vacant O site in low-density amorphous InGaZnO4 (mass density 5.24 g/cm³) (mean across sites) was studied in DD-PBE0 (remark: a learned potential made the glass; not checked against measurements), where its lowest single-hop barrier (charge +2, the vacancy moves) equals 0.74 eV. Within DFT-HSE06, O vacancy in amorphous Ga–Zn–O with a cation ratio Ga:Zn of 2:1 (average of 4 sites, O surrounded by 2 Ga + 2 Zn) (remark: a learned potential made the glass; not checked against measurements) is found to have a lowest single-hop barrier (charge +2, the vacancy moves) of 0.64 eV. an O vacancy holding one H in amorphous In-Ga-Zn oxide (In:Ga:Zn = 1:1:2) (mean over sites) was studied in DD-PBE0 (remark: a learned potential made the glass; not checked against measurements), where its lowest single-hop barrier (charge +1, from H on metal to a hydroxyl) equals 1.28 eV and its lowest single-hop barrier (charge +1, H moves among the metals) equals 1.80 eV. Within DFT-HSE06, hydrogen interstitial defect in amorphous In-Ga-Zn oxide of metal composition In:Ga:Zn = 1:4:1 (mean of 6 sites, metal coordination of the hydroxyl O: 1 Ga + 1 Zn) (remark: a learned potential made the glass; not checked against measurements) is found to have a lowest single-hop barrier (charge +1, the proton moves to another O) of 0.86 eV.